Calculated properties

Formula	Space group	Theory	Onset of direct absorption at 1 per μm [eV]	Calculated onset above band gap [eV]	Onset of direct absorption at 10 per μm [eV]	Direct absorption at 589 nm [per μm]	Efficiency of an ideal solar cell 0.5 μm thick by direct absorption [%]
monoclinic C₄H₃NO₃	P2₁/c	r2SCAN+rVV10 shifted to the HSE06 gap	4.41	0.20	4.49	0.00	0.0
monoclinic Ca₃(SeO₃)₂Cl₂	C2	r2SCAN shifted to the HSE06 gap	5.59	0.06	6.40	0.00	0.0
monoclinic Mn₃Fe₃(PO₄)₄	P2₁	r2SCAN+U shifted to the HSE06 gap	4.57	0.61	6.19	0.00	0.0
triclinic NiV₂F₁₂	P1̄	r2SCAN+U+rVV10 shifted to the HSE06 gap	3.40	0.09	3.55	0.00	1.7